transition-state theory on r²SCAN+rVV10 run on β-Si3N4(0001) with 6.0 NH2 and 6.0 NH per nm², reaction N-Zr(NMe2)3* + N2H4 → N-Zr(NMe2)2(NHNH2)* + HNMe2 (co-reactant's ligand exchange; following N-H* + Zr(NMe2)4 → N-Zr(NMe2)3* + HNMe2; the grafted Zr is bonded to one NH and one NH2 of the surface), 1.50 nm² cell (remark: this method missed its lab check on barriers) finished: base-10 log of the elementary-step rate constant, in s⁻¹, from the adsorbed initial state at 100 °C = 0.9, base-10 log of the elementary-step rate constant, in s⁻¹, from the adsorbed initial state at 200 °C = 3.5, base-10 log of the elementary-step rate constant, in s⁻¹, from the adsorbed initial state at 300 °C = 5.1, base-10 log of the elementary-step rate constant, in s⁻¹, from the adsorbed initial state at 400 °C = 6.3
transition-state theory on r²SCAN+rVV10 run on α-cristobalite SiO₂(101) at a hydroxyl coverage of 4.9 nm⁻² (one OH per silanol Si), reaction O-H* + SnCl4 → O-SnCl3* + HCl (first ligand exchange), 1.63 nm² cell (remark: this method missed its lab check on barriers; the products lie above the transition state) finished: base-10 log of the elementary-step rate constant, in s⁻¹, from the adsorbed initial state at 300 °C = 5.0, base-10 log of the elementary-step rate constant, in s⁻¹, from the adsorbed initial state at 400 °C = 6.0